- GaP(110) (clean surface), reaction Al(CH3)3(g) → Al(CH3)2* + CH3* (dissociative adsorption; Al(CH3)2 goes to the P atom and CH3 to the Ga atom) at two bonded surface atoms (bare Ga and bare P), 1.25 nm² supercell: r²SCAN+rVV10 Al-P distance at the transition state (a bond that the reaction forms) 2.35 Å, C-Ga distance at the transition state (a bond that the reaction forms) 2.02 Å, Al-C distance at the transition state (a bond that the reaction breaks) 2.63 Å